Calculated properties

formula & symmetry & theory & volume [Å³ per atom] \\
\hline
CdMgZn$_{4}$O$_{6}$ & R3, No. 146 & DFT (PBEsol) & 12.5 \\
CuMnSe$_{2}$ & R$\bar{3}$m, No. 166 & PET-OMat-S (machine-learned potential) & 18.1 \\